crystal, space group, system, theory, result
CaC2-type SrC2, -, "point defect Y_Sr, 1-in-8 replacement", PBE, substitution energy -0.2 eV
PtNiAs4, No. 14, "point defect Sn_As (next to 1 As, 2 Ni and 1 Pt), 1-in-16 replacement", AM05, density of states within about 0.4 eV of the Fermi level 0.271 states/eV per atom
ordered Si0.5Ge0.5, No. 4, "point defect Vac_Ge⁰ (site 5 of 8), 32-atom supercell, Ge-rich conditions", PET-OMat-S (machine-learned potential), formation energy 2.8 eV
CoNiGe2Si2, R3m, "(11-20) surface, 7.8 Å film", PBEsol, work function 4.9 eV
NbW, Cmmm, "(010) surface, 4.5 Å film", WC, density of states within about 0.2 eV of the Fermi level 1.194 states/eV per atom
TaC, -, "(001) slab, roughly 9 angstroms thick", PBE, work function 3.3 eV
(010) ordered Sr0.5Ca0.5Zn2P2 surface, No. 12, 6.0 Å slab, PBEsol, surface energy 0.9 J/m²
MnCo2Ti, No. 225, "point defect Ti_Mn⁰, 32-atom supercell, referenced to the pure elements", LDA, formation energy -0.9 eV